r2SCAN run on wurtzite AlN in P63mc, Be on Al's site next to a vacancy of N, net spin 0 μB at charge +2 and 1 μB at charge +1 (remark: such energies were too low in their lab check) finished: Eem^vert (e⁻ capture, initial q = +2) = 2.67 eV, vertical optical ionization energy, hole to the valence band, initial charge state +2 = 2.24 eV